Simulation summary

Indium-site cadmium in ordered Sc0.25In0.5Al0.25N in P-42m (doped with 25% cadmium) was studied in DFT-HSE06, where its calculated widest gap near the Fermi level equals 1.276 eV, its calculated gap between filled and empty levels equals 0.000 eV, its net spin moment of the cell equals 1 μB and its largest spin moment on one atom equals 0.200 μB.